Calculated properties

transition-state theory on r2SCAN+rVV10 run on α-cristobalite SiO2(101) surface with a single-silanol density of 4.9 nm⁻², reaction O-WCl4* + ZnEt2 → O-WEtCl3* + ZnEtCl (ligand swap with a co-reactant; following O-H* + WCl5 → O-WCl4* + HCl; the grafted W is bonded to one O and one OH of the surface), 1.63 nm² slab cell (remark: not checked against measurements) finished: log10(k/s⁻¹) from the adsorbed state at 100 °C = 10.2, log10(k/s⁻¹) from the adsorbed state at 200 °C = 10.8, log10(k/s⁻¹) from the adsorbed state at 300 °C = 11.2, log10(k/s⁻¹) from the adsorbed state at 400 °C = 11.5